Within r2SCAN with HSE06 band edges, V_Ba in BaP8 [No. 2] (remark: further charges may be stable) is found to have a unpaired electrons (charge -1) of 1 and a unpaired electrons (charge -2) of 0.00. Within r2SCAN with HSE06 band edges, As on Se's site in Zr2N2Se [P63/mmc] is found to have a unpaired electrons (charge +1) of 0.00, a unpaired electrons (charge 0) of 1 and a unpaired electrons (charge -1) of 0.00. Cl_O in BiLuO3 [No. 15] (8f site at (0.17, 0.46, 0.37)) was studied in r2SCAN with HSE06 band edges, where its unpaired electrons (charge +1) equals 0.00, its unpaired electrons (charge 0) equals 1 and its unpaired electrons (charge -1) equals 0.00. Br on S's site in 2H-MoS2 [P63/mmc] was studied in r2SCAN+rVV10 with HSE06 band edges, where its unpaired electrons (charge +1) equals 0.00, its unpaired electrons (charge 0) equals 1 and its unpaired electrons (charge -1) equals 2. Within r2SCAN with HSE06 band edges, N_O in pseudowollastonite (CaSiO3) [No. 15] (8f site at (0.11, 0.33, 0.12)) (remark: further charges may be stable) is found to have a unpaired electrons (charge 0) of 1 and a unpaired electrons (charge -1) of 0.00. Within r2SCAN with HSE06 band edges, H_i in Pt2BaS3 [No. 92] is found to have a unpaired electrons (charge +1) of 0.00, a unpaired electrons (charge 0) of 1 and a unpaired electrons (charge -1) of 0.00. Within r2SCAN with HSE06 band edges, La on Sr's site in Sr6ZrO8 [Fm-3m] (remark: further charges may be stable) is found to have a unpaired electrons (charge +1) of 0.00 and a unpaired electrons (charge 0) of 1. Within r2SCAN with HSE06 band edges, Mg_Li in γ-LiBO2 (remark: further charges may be stable) is found to have a unpaired electrons (charge +1) of 0.00 and a unpaired electrons (charge 0) of 1. Within r2SCAN+rVV10 with HSE06 band edges, F_O in V2O5 [No. 63] (8f site at (0, 0.04, 0.12)) is found to have a unpaired electrons (charge +1) of 0.00 and a unpaired electrons (charge 0) of 1. Cr_Cd in Cd2Si2AsP3 [No. 5] was studied in r2SCAN with HSE06 band edges, where its unpaired electrons (charge +1) equals 3, its unpaired electrons (charge 0) equals 4 and its unpaired electrons (charge -1) equals 5. Within r2SCAN with HSE06 band edges, V_Ca in CaSe2O5 [No. 61] is found to have a unpaired electrons (charge +2) of 2, a unpaired electrons (charge 0) of 0.00, a unpaired electrons (charge -1) of 1 and a unpaired electrons (charge -2) of 0.00. V_Si in K6Si2O7 [No. 14] was studied in r2SCAN with HSE06 band edges, where its unpaired electrons (charge -4) equals 0.00. Within r2SCAN+rVV10 with HSE06 band edges, interstitial Al in BaAl2Te4 [P4/nbm] (remark: further charges may be stable) is found to have a unpaired electrons (charge +2) of 1, a unpaired electrons (charge +1) of 0.00 and a unpaired electrons (charge 0) of 1. Within r2SCAN with HSE06 band edges, S_N in TiCa4N4 [No. 2] (2i site at (0.12, 0.17, 0.57)) (remark: further charges may be stable) is found to have a unpaired electrons (charge +1) of 0.00 and a unpaired electrons (charge 0) of 1. Within r2SCAN+rVV10 with HSE06 band edges, Co_Cu in Ga3Cu3Te4Se2 [No. 5] (multiplicity 4, Wyckoff letter c, fractional position 0.13, 0.51, 0.38) (remark: further charges may be stable) is found to have a unpaired electrons (charge +1) of 3 and a unpaired electrons (charge 0) of 2. V_Al in Al4Sc2Sr6O15 [No. 5] (multiplicity 4, Wyckoff letter c, fractional position 0.19, 0.04, 0.76) was studied in r2SCAN with HSE06 band edges (remark: further charges may be stable), where its unpaired electrons (charge +3) equals 0.00, its unpaired electrons (charge +2) equals 1, its unpaired electrons (charge +1) equals 0.00, its unpaired electrons (charge 0) equals 1, its unpaired electrons (charge -2) equals 1 and its unpaired electrons (charge -3) equals 0.00. Within r2SCAN with HSE06 band edges, Ce_Cd in CdSiAsP [No. 24] is found to have a unpaired electrons (charge +1) of 1. Within r2SCAN+rVV10 with HSE06 band edges, Sc_W in 2H-WSe2 [No. 194] (remark: further charges may be stable) is found to have a unpaired electrons (charge -2) of 1. Within r2SCAN with HSE06 band edges, Al_Zr in Ti3ZrPb4O12 [No. 107] (remark: further charges may be stable) is found to have a unpaired electrons (charge 0) of 1 and a unpaired electrons (charge -1) of 0.00. O vacancy in Mg2SiO4 [Fd-3m] was studied in r2SCAN with HSE06 band edges, where its unpaired electrons (charge +2) equals 0.00, its unpaired electrons (charge +1) equals 1, its unpaired electrons (charge 0) equals 0.00 and its unpaired electrons (charge -1) equals 1. P_S in Ni3Ta2S8 [No. 55] (at (x, y, z) = (0.01, 0.85, 0), Wyckoff 4g) was studied in r2SCAN with HSE06 band edges, where its unpaired electrons (charge 0) equals 1 and its unpaired electrons (charge -1) equals 0.00. V_O in WBaO4-II (4e Wyckoff site, (x, y, z) = (0.22, 0.73, 0.55)) was studied in r2SCAN with HSE06 band edges (remark: further charges may be stable), where its unpaired electrons (charge +2) equals 0.00, its unpaired electrons (charge +1) equals 1 and its unpaired electrons (charge 0) equals 0.00. Cl on O's site in wolframite InTaO4 [P2/c] (site 4g at 0.24 0.12 0.6) was studied in r2SCAN with HSE06 band edges, where its unpaired electrons (charge +1) equals 0.00, its unpaired electrons (charge 0) equals 1 and its unpaired electrons (charge -1) equals 0.00. Within r2SCAN with HSE06 band edges, O_P in CdGeAsP [No. 9] is found to have a unpaired electrons (charge +1) of 0.00, a unpaired electrons (charge 0) of 1 and a unpaired electrons (charge -1) of 0.00. Cl_O in TiGeO4 [No. 14] (4e Wyckoff site, (x, y, z) = (0.35, 0.7, 0.66)) was studied in r2SCAN with HSE06 band edges (remark: further charges may be stable), where its unpaired electrons (charge +1) equals 0.00 and its unpaired electrons (charge 0) equals 1. Within r2SCAN with HSE06 band edges, Mg vacancy in Mg4TiN4 [P-1] (site 2i at 0.24 0.98 0.09) is found to have a unpaired electrons (charge +4) of 0.00, a unpaired electrons (charge 0) of 0.00, a unpaired electrons (charge -1) of 1 and a unpaired electrons (charge -2) of 0.00. Within r2SCAN with HSE06 band edges, N on S's site in SrSc2S4 [Pnma] (site 4c at 0.09 0.25 0.57) (remark: further charges may be stable) is found to have a unpaired electrons (charge +2) of 1 and a unpaired electrons (charge -1) of 0.00. A vanadium antisite on the Bi site in V2Bi4O11 [No. 2] (2i site at (0.26, 0.09, 0.35)) was studied in r2SCAN with HSE06 band edges (remark: further charges may be stable), where its unpaired electrons (charge +2) equals 0.00, its unpaired electrons (charge +1) equals 1 and its unpaired electrons (charge 0) equals 2. Within r2SCAN with HSE06 band edges, V_Ca in Ca3SeS2 [No. 164] (crystallographic site 1a located at 0, 0, 0) is found to have a unpaired electrons (charge -1) of 1 and a unpaired electrons (charge -2) of 0.00. Within r2SCAN+rVV10 with HSE06 band edges, V_Ge in PdGeSeS2 [No. 12] is found to have a unpaired electrons (charge +2) of 0.00, a unpaired electrons (charge +1) of 1, a unpaired electrons (charge 0) of 0.00, a unpaired electrons (charge -1) of 1 and a unpaired electrons (charge -2) of 0.00. Within r2SCAN with HSE06 band edges, Fe on Mo's site in Ag2Mo2O7 [P-1] (site 2i at 0.33 0.32 0.75) (remark: further charges may be stable) is found to have a unpaired electrons (charge +1) of 5, a unpaired electrons (charge -1) of 3, a unpaired electrons (charge -2) of 4 and a unpaired electrons (charge -3) of 5. Cl on O's site in Sr3W2O9 [C2/c] (site 8f at 0.16 0.01 0.41) was studied in r2SCAN with HSE06 band edges (remark: further charges may be stable), where its unpaired electrons (charge +1) equals 0.00 and its unpaired electrons (charge 0) equals 1.